formula & symmetry & case & theory & remark & result \\
\hline
amorphous Si$_3$N$_4$, surface groups: 4.3 NH$_2$/nm² + 4.3 NH/nm² & - & reaction Mo(MeCp)(CO)2(NO) → Mo(MeCp)(CO)(NO)* + CO (Mo(MeCp)(CO)2(NO) = dicarbonyl(methylcyclopentadienyl)(nitrosyl)molybdenum) at a full inhibitor layer of acetylacetone (enol) (bound by Hacac + NH2* → C5H7O2* + NH3; 3.4 per nm²), less one molecule per cell,, 1.16 nm² surface unit cell, gas-phase pressure of 10 Pa & transition-state theory on ωB97M-V//r2SCAN+rVV10 & not checked against measurements; an unconfirmed saddle; its edge-sharing tetrahedra may be unusually reactive; one patch of a glass that a learned potential made; the slab has a lower form; with estimated vibrations & log10 of the surface reaction rate constant relative to the adsorbed state, k in s⁻¹, T = 250 °C -8.8 \\
amorphous Si2N2O with 1.7 NH2, 3.4 OH and 3.4 NH per nm² & - & reaction SiCl4 → SiCl3* + Cl*, 1.18 nm² cell & rev-vdW-DF2//r2SCAN+rVV10 & r2SCAN+rVV10 missed its lab check on barriers; its edge-sharing tetrahedra may be unusually reactive; one patch of a glass that a learned potential made; the slab has a lower form & E$_{TS}$ − E$_{IS}$, with the adsorbed state as initial state (IS) 0.60 eV; transition-state energy relative to the separated reactants 0.21 eV \\
AlN in the flat-layer P6_3/mmc-type hexagonal structure (planarity imposed), with Mg on 16.7% and Ta on 8.33% of cation sites & - & in-plane lattice fixed to that of wurtzite (0001) at +1% biaxial strain, one Al$_{36}$Mg$_8$Ta$_4$N$_{48}$ special quasirandom structure & r2SCAN+rVV10 & not checked against measurements & energy relative to the wurtzite film 246.3 meV per formula unit \\
clean (0001) surface of ruthenium & - & reaction MoO2Cl2 → MoO2Cl* + Cl* at a full inhibitor layer of ethanol (bound by EtOH → C2H5O* + ½ H2; 5.7 per nm²), less one molecule per cell,, 1.57 nm² surface unit cell, gas-phase pressure of 10 Pa & transition-state theory on optB88-vdW//r2SCAN+rVV10 & not checked against measurements; from a constrained structure, not a true saddle; the adsorbed precursor is ionized, so this holds only at about one per cell; the inhibitors move aside, over an unknown barrier; the top may be a constrained point on the way into the layer; with estimated vibrations & log10(net TOF / s⁻¹) at 250 °C, without competing reactions 2.5; log10(net TOF / s⁻¹) at 400 °C, without competing reactions 1.8; log10(net TOF / s⁻¹) at 550 °C, without competing reactions 1.3 \\
AuAl & P21/m & interstitial N, cell with β = 92° & PBEsol + defect scattering theory & not checked against measurements & direction-averaged residual resistivity per atomic percent in the dilute limit 21.1 μΩ cm per at.% \\
the reaction CH3CHC(O)CHCCC* → CH2CHC(O)CHCCC* + H* on Ir(211) & - & - & RPBE//rev-vdW-DF2 & not checked against measurements & energy change of the surface reaction, each species adsorbed on its own -0.29 eV \\
bare Si(100) slab with buckled Si–Si dimers in p(2×2) periodicity & - & Si2H6 adsorbed, 1.18 nm² surface unit cell & transition-state theory on HSE06-D3(BJ)//r2SCAN+rVV10 & not checked against measurements & Arrhenius activation energy of molecular desorption at 250 °C 0.75 eV; log10 of the molecular desorption rate constant in s⁻¹ at 150 °C 6.9; log10 of the molecular desorption rate constant in s⁻¹ at 250 °C 8.6; log10 of the molecular desorption rate constant in s⁻¹ at 350 °C 9.7; log10 of the molecular desorption rate constant in s⁻¹ at 450 °C 10.5 \\
rutile GeO$_2$ & - & Mg on the Ge site, dopant-favourable growth limit, (Δμ_Mg, Δμ_Ge) = (-5.21, -3.25) eV with respect to the elements & r2SCAN with HSE06 band edges & not checked against measurements & formation energy at the VBM for charge state -2 5.96 eV; energy of defect formation with the Fermi level at the gap centre 2.21 eV \\